| Crystal | Symmetry | System | Functional | Result |
|---|---|---|---|---|
| monoclinic Cu2GeS3 | Cc | - | r²SCAN | atomic volume 18 Å^3/atom |
| Sc2Mg2Zn | I4/mmm | - | r2SCAN+rVV10 | atomic volume 21 Å^3/atom |
| hexagonal beryllium nitride (Be3N2) | No. 194 | - | r2SCANh, of the electrons alone, at long wavelengths | linear birefringence 0.160; refractive index 2.096 |
| tetragonal OSeZn2 | No. 122 | - | HSE06 with spin-orbit coupling where it matters, averaged at 300 K, over all directions | direction-averaged hole mass from HSE06 2.15 m_e |
| orthorhombic magnesium thioaluminate (MgAl2S4) | No. 62 | element: S, site: S2 | BSE on r2SCAN | E_CBM − E_peak for the first S K-edge XANES peak (BSE) -2.6 eV; S K-edge linear dichroism 0.16 Mb |
| tetragonal AgGaS4Zn2 | No. 121 | - | strained cells' stresses (r2SCAN+rVV10) | input longitudinal modulus for the AMSET calculation 114 GPa |
| orthorhombic CdInSbTe | No. 29 | - | HSE06 | theoretical energy gap 1.0 eV |
| cubic Bi2La2Rh3 | No. 199 | - | r2SCAN+rVV10 | atomic volume 24 Å^3/atom |
| orthorhombic LiN3Si2 | No. 36 | - | r²SCAN | a-axis lattice thermal conductivity at room temperature (r2SCAN, phonon BTE) 50.34 W/m-K; b-axis κ_l at room temperature obtained by solving the BTE with the r²SCAN functional 70.14 W/m-K; κ_L along c at room temperature (r2SCAN-BTE) 66.58 W/m-K; thermal-conductivity-weighted median phonon mean free path at room temperature from r2SCAN BTE calculations 138.2 nm; isotope-pure κ_ph at room temperature, averaged over directions (BTE, r2SCAN) 65.44 W/m-K; 4ph scattering rate Γ_4ph normalised by the total rate for heat-carrying modes at room temperature (BTE with r2SCAN force constants) 7.0 % |
| Sc3Cu | Pnma | (021) surface | r²SCAN | surface energy γ 1.6 J m-2 |
| Cu2GeSeS2 | Cc | - | r²SCAN | modulus of elasticity in shear 34 GPa; Young's modulus E 89 GPa |
| monoclinic Ba2CeO6Pb | No. 14 | - | r2SCAN+rVV10 | density ρ 7.33 g/cc; formation energy ΔE_cp relative to the most competing phases -11 meV atom⁻¹; cohesion energy 5.66 eV atom⁻¹ |